crystal & symmetry & functional & remark & magnetic moment per atom [μ_B/atom] \\
\hline
ThMnAs2 & P-3m1 & r2SCAN & - & 0.00 \\
Sc$_{10}$Zr$_{10}$Ru$_{15}$Ag$_{9}$Si & I4, No. 79 & r2SCAN & - & 0.00 \\
BaTa2O6 & P4/m & r2SCAN & - & 0.00 \\
ScTa$_{3}$N$_{6}$ & P1, No. 1 & r2SCAN & - & 0.00 \\
molybdenum trioxide & P2$_{1}$2$_{1}$2$_{1}$, No. 19 & r2SCAN+U & - & 0.00 \\
In$_{2}$Ti$_{8}$N$_{7}$ & P-6m2, No. 187 & LDA & - & 0.00 \\
BaCo$_{3}$N$_{2}$ & P-3m1, No. 164 & r2SCAN & the magnetic order is undecided & 0.00 \\
NbReSi$_{2}$ & Pbam, No. 55 & r2SCAN & - & 0.00 \\
SrPb$_{2}$S$_{3}$ & C2/m, No. 12 & r2SCAN+rVV10 & - & 0.00 \\
CuPt2B & P63/mmc, hexagonal & r2SCAN & - & 0.00 \\
Li$_{2}$AgSc$_{3}$S$_{6}$ & P31m, No. 157 & r2SCAN & - & 0.00 \\
high-temperature cubic Ni$_{3}$Sn & - & r2SCAN & - & 0.00 \\